DFT results

clean TiN(100) surface, reaction [C2H3O2]* + Zr(NMe2)4 → NMe2* + [C2H3O2]Zr(NMe2)3* (Zr(NMe2)4 = tetrakis(dimethylamido)zirconium) at a full inhibitor layer of acetic acid (bound by AcOH → C2H3O2* + ½ H2; 5.6 per nm²), less one molecule per cell,, cell footprint 1.78 nm², gas pressure set to 10 Pa; transition-state theory on optB88-vdW//r2SCAN+rVV10 (remark: not checked against measurements; from a constrained structure, not a true saddle; its electronic state is in doubt; the top may be a constrained point on the way into the layer; with estimated vibrations); activation energy of the reaction from the adsorbed state, from the local Arrhenius slope at 250 °C 0.64 eV; decadic logarithm of the rate coefficient in s⁻¹ for reaction out of the adsorbed state at 250 °C 1.3; log10 of the one-way (forward) rate per site in s⁻¹ at 250 °C, with no reverse reaction -0.9
SiCl3CH2CHCH2(ads) → SiCl2CH2CHCH2(ads) + Cl(ads) on Si-terminated RhSi(011) (MnP type, axes b < a < c); harmonic transition-state theory on optB88-vdW//rev-vdW-DF2 (remark: the same calculation in rev-vdW-DF2 missed its lab check on barriers); lg(k_fwd/s⁻¹) at 200 °C 2.6; lg(k_fwd/s⁻¹) at 300 °C 4.4; lg(k_fwd/s⁻¹) at 400 °C 5.6; log10 of the reverse rate constant in s⁻¹ at 300 °C, per site at unit coverages -5.5; common logarithm of the reaction probability per molecule striking the surface from the gas at 300 °C -4.5